DFT results

Y2TeSe2 [Immm], Se on Te's site, in the growth that favours it most
functional: r²SCAN+rVV10 with HSE06 band edges
defect formation enthalpy with the Fermi energy at midgap: 0.20 eV

MgAl10O16 [R3m]
functional: r²SCAN
volume per atom: 9.3 Å3/atom